Calculated properties

When Ca3SeSi2C [Cmmm, orthorhombic] is calculated with DFT (PBEsol) (remark: doubtful: the cell and its end members may not have kept one structure), the excess enthalpy over a mechanical mixture of Cmmm Ca3SeC3 and Cmmm Ca3SeSi3 is 12.25 meV/atom.